compound & symmetry & functional & theoretical energy gap [eV] \\
\hline
Mo₂RuCo & P4/mmm, no. 123 & WC & 0.00 \\
C₆H₆N₂O₂Te & P1̄, no. 2 & AK13 & 2.42 \\